First-principles data

| crystal | space group | case | functional | remark | result |
|---|---|---|---|---|---|
| rutile vanadium(IV) oxide | #136 | (0 0 1) face, t_film = 4.2 Å | LDA | - | magnetic moment 0.11 Bohr magnetons per atom |
| CsCl-type iron monoaluminide | - | (1 1 0) face, t_film = 8.1 Å | GGA-PBE | - | average nearest-neighbor distance 2.513 Å; film thickness t from the outermost nuclear positions 6.630 Å; shortest interatomic contact 2.505 Å |
| Ge₂Si | #156 | neutral Si vacancy (site 1 of 2), calculated in a cell of 24 atoms | GGA-PBE | - | mean outward relaxation of the nearest neighbours around the defect -0.127 Å; maximum displacement of a host atom from its unrelaxed position 0.499 Å |
| Sc₄O₃S₃ | #155 | - | r²SCAN | - | unit-cell parameter a 5.850 Å; unit cell dimension c 16.21 Å |
| WC-type niobium(III) nitride | #187 | - | LDA | - | mean density of states in a window of roughly ±0.2 eV centred on EF 0.121 states/eV per atom |
| MgCdSSe | P3m1 | Li substituting for Cd, 1 in 9 | GGA-PBEsol | - | unit-cell parameter a 4.154 Å; unit cell dimension c 6.723 Å; average bond length at the dopant site (4 nearest neighbors) 2.479 Å; relative change in volume per atom -0.907 % |
| MnSe | P63/mmc | (10-10) surface, 9.8 Å film | GGA-PBE | not the ground state | E_vac − EF 4.78 eV |
| LiPd₂Sn intermetallic | #225 | Zn dopant on a Li site, 1 out of 8 | GGA-PBEsol | - | mean density of states in a window of roughly ±0.4 eV centred on EF 0.402 states/eV per atom |